HSE06 (partly with r2SCAN force constants) + T-matrix and Boltzmann transport gives boron on the carbon site in 4H-SiC (4H, site C_k, charge 0, 2S = 1, n$_{def}$ = 1 × 10²⁰ cm⁻³, directional avg.) (remark: the same calculation in r2SCAN missed its lab check; leaves out scattering by the defect's spin or reorientation; rough, as its electronic state depends on the k-points; the force constants are rough) a reduction in lattice thermal conductivity at 300 K of 62 % and a 1/κ$_{defective}$ − 1/κ$_{pristine}$ at 300 K of 3.5 m K/kW.

r2SCAN + T-matrix and Boltzmann transport predicts that an interstitial tungsten atom in cubic diamond (C) (neutral defects at 1e20 cm⁻³) (remark: this method missed its lab check) has a reduction in lattice thermal conductivity at 300 K of 86 % and a 1/κ$_{defective}$ − 1/κ$_{pristine}$ at 300 K of 2.6 m K/kW.